{"formula": "cubic La2O3", "sg": "Ia-3", "case": "W substituting for La (site 1 of 2), 1 in 16", "xc": "AM05", "remark": "doubtful: differences from other cells or methods may come from unequal k-meshes, smearings or other settings", "maximum site-projected spin moment [Bohr magnetons]": 2.108}